elementary step CH3CH(CH3)OH* → CH3CH(CH3)O* + H* on the Rh(111) surface precovered by 2.5 Me-amd nm⁻², 1.57 nm² cell, Me-amd: N,N'-dimethylacetamidinate by optB88-vdW//rev-vdW-DF2 (remark: the same calculation in rev-vdW-DF2 missed its lab check on clean surfaces' barriers) => activation energy from the adsorbed reactant 0.75 eV
acac loss from adsorbed Ir(acac)(CO)2, giving Ir(CO)2* and acac*, over Ir(211) at a precoverage of 7.7 NH per nm², 1.82 nm² cell, acac: acetylacetonate by optB88-vdW//rev-vdW-DF2 (remark: the same calculation in rev-vdW-DF2 missed its lab check on clean surfaces' barriers; it may split as it lands) => activation energy from the adsorbed reactant 0.28 eV
reaction Ru(cod)(CO)3* → Ru(CO)3* + cod* on Ru(0001) precovered with 7.5 CO per nm², 1.59 nm² cell, cod: 1,5-cyclooctadiene by RPBE//rev-vdW-DF2 (remark: a ligand is bound by another atom than usual; only an estimate, as no saddle converged; the reactant is unbound in this method, so this means little) => activation energy from the adsorbed reactant 2.92 eV
surface reaction MoO2Cl2_ads → MoOCl2_ads + O_ads on Mo(321) with 5.4 × 10¹⁴ cm⁻² of preadsorbed Al, 1.11 nm² cell by r2SCAN+rVV10//rev-vdW-DF2 (remark: the same calculation in rev-vdW-DF2 missed its lab check on clean surfaces' barriers; it may split as it lands) => activation energy from the adsorbed reactant 0.49 eV
reaction Ni(CH2CHCH2)(Cp)* → Ni(cyclo[CCHCHCHCH])(CH2CHCH2)* + H* on Al/Ni-terminated NiAl(110) precovered with 12.8 Al per nm², 0.94 nm² cell by rev-vdW-DF2 (remark: this method missed its lab check on clean surfaces' barriers; the surface itself rearranges; a lower path, on which other bonds change too, may exist) => activation energy from the adsorbed reactant 2.17 eV, saddle-point energy with respect to the gaseous reactant 0.21 eV
Al(CH3)2ClF* → Al(CH3)ClF* + CH3* on Al/Ru-terminated RuAl(110) by rev-vdW-DF2 (remark: this method missed its lab check; an adsorbate has partly split; the barrier may be too low, as DFT didn't follow the whole path) => activation energy from the adsorbed reactant 0.23 eV